compound & space group & case & theory & remark & result \\
\hline
RbNaMgO2 & C2/c & (001) surface, 6.9 Å film & r²SCAN+D3(BJ) & - & surface energy per unit area 1.0 J/m² \\
MgCdSe2 & R-3m & - & PBEsol & - & calculated band gap E_g 0.6 eV \\
anti-bixbyite magnesium nitride & - & Fe_Mg center, 1/24 substitution & MS-PBEl & doubtful: it includes the strain energy of another functional's geometry & ΔE_sub 2.0 eV \\
ScMo2Al4 & I4/mmm & neutral C_i center, pure-element reservoirs, 28-atom supercell & vdW-DF & doubtful: it includes the strain energy of another functional's geometry & formation energy E_f 1.3 eV \\
Zr2TaGe2 & P4/mbm & (101)-oriented surface, 9.9 Å thin film & HISS & doubtful: it includes the strain energy of another functional's geometry & surface energy per unit area 2.5 J/m² \\
InAlPSb & P3m1 & - & PBEsol & - & elastic modulus C33 119.6 GPa; elastic modulus C44 21.63 GPa; Voigt-Reuss-Hill Poisson ratio ν_VRH 0.301; calculated Vickers hardness (empirical relation) 3.880 GPa \\
Sr2Cu & Pnma & (010)-oriented surface, 4.3 Å thin film & r²SCAN & - & vacuum work function 2.5 eV \\
SrAu2AgZn2 & P-3m1 & (10-10)-oriented surface, 15.4 Å thin film & HSE12s & - & vacuum work function 4.0 eV \\
Zr2Zn3Al3 & Pmmm & neutral Zn_Zr center, pure-element reservoirs, 32-atom supercell & r²SCAN+SOC & - & formation energy E_f 3.3 eV \\
CaBiO2I & I4mm & (100)-oriented surface, 6.0 Å thin film & optB86b-vdW & - & electron affinity 3.6 eV \\
zinc metatitanate & Cmc2_1 & (110)-oriented surface, 11.8 Å thin film & rigid-ion Morse (force field) & - & surface energy per unit area 1.8 J/m² \\
ScRhNiSi3 & C2/m & Sn substituting for Si (3-fold site), 1 in 24 & vdW-DF-cx & - & electronic DOS in a window of about ±0.4 eV centered on the Fermi energy 0.378 states/eV per atom \\
Mg5P8 & C2/m & Sc_Mg center (site 3 of 3), 1/10 substitution & PBEsol & - & ΔE_sub -1.2 eV \\
Ba4Sn3O10 & I4/mmm & Pb substituting for Sn (site 2 of 2), 1 in 6 & r²SCAN & - & ΔE_sub 2.9 eV \\
Co2Ni & I4/mmm & (110)-oriented surface, 3.4 Å thin film & PBEsol & - & vacuum work function 4.8 eV \\
Ag3CuCo2Sn2 & R-3m & neutral Sn vacancy, 32-atom cell & HISS & doubtful & total spin moment m_s of the cell 15.73 Bohr magnetons \\